Simulation summary

We ran HSE on Au on In's site in bixbyite In2O3 (Ia-3) (charge +1, spin 1/2, on the In site with 6 O at a mean 2.18 Å, about Ci symmetry, nucleus: In with 6 O at 2.12 to 2.28 Å, 3.38 Å from the atom with the most spin, mean of 2 alike) (remark: this charge is never the stable one; the isotropic part lacks core polarization) and found that its isotropic ¹¹⁵In hyperfine coupling a is -53.5 MHz and its axial ¹¹⁵In hyperfine coupling b (A∥ = a + 2b) is -0.88 MHz.
We ran DD-PBE0 on HSE06 geometries on the point defect Au$_{\mathrm{In}}$ in InP (charge +1, spin 3/2, about Td symmetry, nucleus: In with 4 P at 2.56 to 2.57 Å, 8.33 Å from the atom with the most spin, mean of 12 alike) (remark: the ground state is unsure; the isotropic part lacks core polarization) and found that its isotropic ¹¹⁵In hyperfine coupling a is -1.33 MHz and its axial ¹¹⁵In hyperfine coupling b (A∥ = a + 2b) is 0.68 MHz.